hybrid DFT (HSE06) gives Sb3AsTe6 in P21/m a calculated Eg^dir of 0.47 eV and a bandgap calculated with spin–orbit coupling (SOC) of 0.28 eV.
hybrid DFT (HSE06) gives MgCdTe2 in I-42d a calculated Eg^dir of 2.45 eV and a bandgap calculated with spin–orbit coupling (SOC) of 2.16 eV.
hybrid DFT (HSE06) gives ZnBe₂S₃ in Cmc2₁, #36 a calculated Eg^dir of 4.91 eV.
hybrid DFT (HSE06) predicts that Ca₂Pt₃O₈ in R3̄m, #166 has a calculated Eg^dir of 3.15 eV, a volumetric mass density of 7.74 g cm⁻³ and a decomposition energy (negative if stable) of -52 meV/atom.
hybrid DFT (HSE06) gives Tl₂TiO₃ in Pnma, #62 a calculated Eg^dir of 2.56 eV, a volumetric mass density of 6.97 g cm⁻³ and a decomposition energy (negative if stable) of -67 meV/atom.
hybrid DFT (HSE06) gives RaSrO₂ in R3̄m, #166 a calculated Eg^dir of 3.84 eV.
DFT (r2SCAN) predicts that K₂AgP in Cmcm, #63 has a calculated Eg^dir of 1.54 eV.
hybrid DFT (HSE06) predicts that Cs₃Mg₂Cl₇ in I4/mmm, #139 has a calculated Eg^dir of 6.24 eV.
HSEsol gives Mg₈Sn₈Sb₁₅F in C2, #5 a calculated Eg^dir of 0.79 eV, a volumetric mass density of 4.80 g cm⁻³ and a decomposition energy (negative if stable) of 78 meV/atom.
DFT (r2SCAN) predicts that orthorhombic sodium tantalate in Pnma, #62 (non-spin-polarized) has a calculated Eg^dir of 3.23 eV. In the lab, NaTaO3 (perovskite, Pnma) shows a band gap of 4.0 eV (powder, solid-state synthesis at 850 °C).
hybrid DFT (HSE06) gives ScRhO₃ in P2₁/c, #14 a calculated Eg^dir of 2.97 eV and a bandgap calculated with spin–orbit coupling (SOC) of 2.96 eV.
hybrid DFT (HSE06) gives Mg2HgCdSe4 in I-42m a calculated Eg^dir of 1.94 eV.
hybrid DFT (HSE06) gives BaZn(CO3)2 in R-3 a calculated Eg^dir of 5.81 eV.
hybrid DFT (HSE06) predicts that LiNbO3-type ZnTiO3 in R3c has a calculated Eg^dir of 4.64 eV. Experiment gives ZnTiO3 (R-3) a band gap of 3.1 eV.
hybrid DFT (HSE06) predicts that Rb2Pt(CN)4 in Imma has a calculated Eg^dir of 3.19 eV and a bandgap calculated with spin–orbit coupling (SOC) of 3.00 eV.
hybrid DFT (HSE06) gives Hg₂CdI₆ in C2/c, #15 a calculated Eg^dir of 2.60 eV.
hybrid DFT (HSE06) gives Bi2MgTiO6 in R3 a calculated Eg^dir of 4.07 eV.
hybrid DFT (HSE06) gives PbYF₅ in C2/c, #15 a calculated Eg^dir of 6.78 eV.
hybrid DFT (HSE06) predicts that CdAu₂GeTeSe₃ in Cm, #8 has a calculated Eg^dir of 0.44 eV and a bandgap calculated with spin–orbit coupling (SOC) of 0.41 eV.
hybrid DFT (HSE06) gives KNaSmNbO₅ in P4/nmm, #129 (remark: 4f levels left out) a calculated Eg^dir of 4.95 eV.
hybrid DFT (HSE06) predicts that LiGa(CO₃)₂ in R3̄, #148 has a calculated Eg^dir of 6.68 eV and a bandgap calculated with spin–orbit coupling (SOC) of 5.88 eV.
hybrid DFT (HSE06) gives YInTe₂ in R3̄m, #166 a calculated Eg^dir of 1.37 eV.
hybrid DFT (HSE06) predicts that AcGaO₃ in Pm3̄m, #221 has a calculated Eg^dir of 5.15 eV.
hybrid DFT (HSE06) gives Cu₂Ga₂Te₃S in C2, #5 a calculated Eg^dir of 1.42 eV and a bandgap calculated with spin–orbit coupling (SOC) of 1.27 eV.